CH2C(C)CH adsorbed on Ru/Si-terminated CsCl-type RuSi(110) by r²SCAN+rVV10//rev-vdW-DF2 (remark: the same calculation in rev-vdW-DF2 missed its lab check) → E_form using CH₄ gas and H₂ gas as references 6.15 eV
CH_ad → Cad + H_ad on Al/Rh-terminated RhAl(110) by rev-vdW-DF2 → length of the breaking C-H bond in the transition state 1.70 angstrom, magnitude of the TS imaginary frequency with the slab atoms held fixed 880 cm⁻¹, net adsorbate charge at the transition state from Bader analysis -1.57 e, ZPE correction to the forward barrier -0.13 eV
amorphous Si₃N₄ film surface with NH₂ and NH site densities of 4.3 and 4.3 nm⁻², respectively, reaction N-H* + Ta(NtBu)(NMe2)3 → N-Ta(NHtBu)(NMe2)3* (Ta(NtBu)(NMe2)3 = (tert-butylimido)tris(dimethylamido)tantalum), 1.16 nm² cell by ωB97M-V//r²SCAN+rVV10 (remark: r2SCAN+rVV10 missed its lab check on barriers; crowded by its periodic images; its edge-sharing tetrahedra may be unusually reactive; one patch of a glass that a learned potential made; the slab has a lower form) → activation energy Ea referenced to the adsorbed state 0.83 eV
methyl alcohol adsorbed on a bare (110)-oriented InP substrate, coverage 0.68 per nm², intact by r²SCAN+rVV10 (remark: this method missed its lab check) → E_ads (negative for stable adsorption) -1.02 eV
gas-phase DEA reaction SeO₂Cl₂ + e⁻ → SeO₂Cl⁻ + Cl by B2GP-PLYP-D3(BJ)//ωB97X-D3(BJ) (remark: not checked against measurements) → 0 K thermochemical threshold energy -2.60 eV
amorphous mixed oxide of indium, gallium and zinc in the atomic proportions 1:1:2, O atom (bonded to 2 In and 1 Ga; 2.72 Å from the defect) at an O vacancy holding one H (charge -1; as H on metal; the missing O was bonded to 2 Ga and 1 Zn; nearest metals In at 1.8 Å, Zn at 2.1 Å, Ga at 2.7 Å, In at 3.0 Å and Ga at 3.1 Å) by LAK on r²SCAN geometries (remark: such values missed their lab check; a learned potential made the glass; it may ionize in a larger cell; metals trap two of the electrons, and in HSE06 such forms are almost never as stable as charge +1) → ¹⁷O quadrupolar coupling constant C_Q 4.24 MHz
water-induced Si–Si bond scission in the Si(OH)₃-SiH₃ cluster model of silicon in aqueous solution, 1 further explicit water, in pure water, associative path by LC-ωPBE-D3(BJ)/SMD//B3LYP-D4 (remark: this method missed its lab check) → complexation free energy at 25 °C (reactant complex minus separated reactants) 14.4 kJ/mol, ΔG of the first intermediate (adduct) vs. separated reactants at 25 °C 70.7 kJ/mol, free-energy change at 25 °C on going from the separated reactants to the second transition state (in which Si–Si breaks and H is transferred) 129.5 kJ/mol, second-intermediate free energy referenced to the free reactants (bond broken, entering group bonded to the centre, 25 °C) 117.4 kJ/mol, Gibbs free energy of TS3 (2 H transfers) relative to the separated reactants at 25 °C 119.9 kJ/mol, G_rel of the product complex (25 °C, reference: infinitely separated reactants) -86.4 kJ/mol
bare molybdenum(110), reaction [C4H9S]* + Ru(EtCp)2 → EtCp* + [C4H9S]Ru(EtCp) (Ru(EtCp)2 = bis(ethylcyclopentadienyl)ruthenium) at a full inhibitor layer of butanethiol (bound by BuSH → C4H9S* + ½ H2; 5.9 per nm²), 1.54 nm² cell by optB88-vdW//r²SCAN+rVV10 (remark: not checked against measurements; a structure isn't fully relaxed; an inhibitor lifts off the surface, over an unknown barrier; from a constrained structure, not a true saddle) → transition-state energy referenced to the reactants at infinite separation 8.45 eV, activation energy Ea referenced to the adsorbed state 9.10 eV
rough fcc Cu(111) surface with 0.75 monolayer of self-adatoms randomly distributed over lattice sites, mean of 2 samples, 89 Å² surface cell by LAK + Boltzmann transport (remark: the same calculation in r2SCAN missed its lab check) → fraction of drift momentum lost in surface scattering, 1 - p (0 if specular) 0.507, excess resistivity × film thickness per surface, thick-film limit 5.95 μΩ cm nm
amorphous mixed oxide of indium, gallium and zinc in the atomic proportions 1:1:4, O atom (bonded to 1 Ga and 3 Zn at 1.82 to 2.44 Å), defect-free, quenched sample 2 by HSE06 on r²SCAN geometries (remark: such values missed their lab check; a learned potential made the glass) → ¹⁷O quadrupolar coupling constant C_Q 2.31 MHz
first transition state in the aqueous cleavage of the Ge-H bond of Ge(GeH3)(OH)2-H (a cluster model of germanium) by water, 3 further explicit waters, in pure water, associative path; at this point: Ge-O forms and 2 H transfers by B3LYP-D4/C-PCM → length of the Ge–H bond to the leaving group 1.542 angstrom, magnitude of the imaginary vibrational frequency 677 cm⁻¹, germanium–oxygen separation along the forming bond 2.049 angstrom, angle between the forming bond and the leaving-group bond 89 degrees
gaseous TaF2Cl3⁺, doublet, cation of: trichlorodifluorotantalum by ωB97X-D3(BJ) → q_Hirshfeld(Ta) 0.90 e, charge on each fluorine atom by Hirshfeld partitioning -0.13 e, lowest Cl Hirshfeld atomic charge 0.08 e, highest q_Hirshfeld among the Cl atoms 0.13 e, Ta Hirshfeld spin population 0.01, per-atom F Hirshfeld spin population 0.00
reaction Al(EtCp)I2* → Al(EtCp)I* + I* on Al/Co-terminated CoAl(110) by RPBE//rev-vdW-DF2 (remark: the barrier may be far too high, as the path may not begin at the reactant's lowest pose) → transition-state energy relative to the gas-phase reactant -0.82 eV
F⁻ attack on a Si(OH)₃-OSi(OH)₃ cluster representing SiO₂ with Si–O bond rupture in aqueous medium, no further explicit waters, etchant at 1 mol/L, associative path by PBE0-D3(BJ)/SMD//B3LYP-D4 (remark: this method missed its lab check; the change with temperature is unreliable; with so few waters the separated reactants lie too high, so the etchant seems too reactive) → log10 of the Eyring rate constant per bond (s⁻¹) at 80 °C and 1 M etchant 5.8
amorphous mixed oxide of indium, gallium and zinc in the atomic proportions 3:1:1, O atom (bonded to 1 In and 3 Zn; 3.93 Å from the defect) at an O vacancy holding one H (charge -1; as H on metal; the missing O was bonded to 2 In and 1 Zn; nearest metals In at 1.6 Å, In at 2.1 Å, In at 2.2 Å, Zn at 2.6 Å and Zn at 3.1 Å) by r²SCAN (remark: not checked against measurements; a learned potential made the glass; it may ionize in a larger cell; metals trap two of the electrons, and in HSE06 such forms are almost never as stable as charge +1; without the cell's charged background, about 0.2 eV higher per unit of positive charge; with the core hole its sign may differ) → initial-state O 1s core-level binding energy shift relative to the O average in the defect-free film -0.19 eV, O 1s BE shift (initial state only, same atom, defective minus pristine) -0.04 eV
tetragonal (P42/nmc) HfO₂ doped with P on 12.5% of the cation sites and charge-compensating vacancies on 3.12% of the cation sites, stress-free, one quasi-random Hf27P4O64 cell by r²SCAN+rVV10 (remark: the tetragonal cell is distorted, and is tetragonal only on average) → volume per cation site 33.14 Å³
amorphous mixed oxide of indium, gallium and zinc in the atomic proportions 5:1:3, O atom (bonded to 3 In and 1 Zn; 2.70 Å from the defect) at interstitial H (charge -1; as H on metal; nearest metals Zn at 1.7 Å, Zn at 1.8 Å, Zn at 1.9 Å, In at 3.3 Å and In at 3.3 Å) by r²SCAN (remark: not checked against measurements; a learned potential made the glass; usually not the lowest form at this charge; without the cell's charged background, about 0.2 eV higher per unit of positive charge; with the core hole its sign may differ) → initial-state O 1s core-level binding energy shift relative to the O average in the defect-free film -0.41 eV, O 1s BE shift (initial state only, same atom, defective minus pristine) -0.20 eV
B–Tc pair (neutral atoms, isolated), lowest electronic state found, the interaction energy over the bare nuclei's repulsion by scalar-relativistic r²SCAN (remark: not checked against measurements) → screening function at an interatomic distance of 0.125 Å 0.400, screening function at an interatomic distance of 0.15 Å 0.347, screening function at an interatomic distance of 0.2 Å 0.272, screening function at an interatomic distance of 0.25 Å 0.220, screening function at an interatomic distance of 0.3 Å 0.176, screening function at an interatomic distance of 0.35 Å 0.140
CH₂CH* → C₂H₂* + H* on Ru(10-15) by rev-vdW-DF2 (remark: this method missed its lab check) → Ea from the adsorbed reactant 0.32 eV
α-Al₂O₃, K replacing Al (K_{Al}), charge -2, K relaxed off the site, no free-carrier scattering, 1e20 defects/cm³, averaged over directions by HSE06 (partly with r²SCAN force constants) + T-matrix and Boltzmann transport (remark: the same calculation in r2SCAN missed its lab check on dopants that give free carriers) → lattice thermal conductivity at room temperature with defect scattering from the mass difference only 36.7 W m-1 K-1
amorphous SiBCN with 8% H and one added In atom, charge +3, Fermi level at mid-gap, mean over cells' lowest sites by HSE06 on r²SCAN geometries (remark: not checked against measurements; the glass is a bond-switching model; the guest binds to a flaw of the glass in some cells; the glass settled further in some cells) → insertion energy relative to an isolated In atom -0.17 eV
amorphous-like RuO₂ layer on Ru(0001) with 3.8 surface OH per nm² (modelling Ru's native oxide), reaction O-H* + TiCl4 → O-TiCl3* + HCl, 1.57 nm² cell by optB88-vdW//r²SCAN+rVV10 (remark: not checked against measurements; its electronic state is in doubt; one patch of a glass that a learned potential made; other bonds change too) → reaction energy for desorption of the gaseous product 0.38 eV
borophosphosilicate glass (Si₂₈B₆P₄O₇₅, B:P:Si = 3:2:14), reaction B-O + HF → B-F + H-O of one molecule with one B-O bond, at one 1.35 Å bond picked for a low transition state, with the attacked B bonded to 3 O, and the leaving O to 1 B and 1 Si at an angle of 155° to the bond by PBE0-D3(BJ) on r²SCAN+rVV10 geometries (remark: the same calculation in r2SCAN+rVV10 missed its lab check on reaction energies; the glass is a bond-switching model; other bonds change too; the molecule splits at another bond first) → reaction energy relative to the gas-phase molecule and the pristine glass (negative = exothermic) -0.75 eV
the reaction TaNBr4* → TaNBr3* + Br* on N-terminated ε-TaN(10-11) by harmonic transition-state theory on r²SCAN+rVV10//rev-vdW-DF2 (remark: the same calculation in rev-vdW-DF2 missed its lab check on barriers) → log10 of the rate constant of the forward reaction in s⁻¹ at 200 °C 10.6, log10 of the rate constant of the forward reaction in s⁻¹ at 300 °C 10.9, log10 of the rate constant of the forward reaction in s⁻¹ at 400 °C 11.1, log10 of the reverse rate constant in s⁻¹ at 300 °C, per site at unit coverages -1.7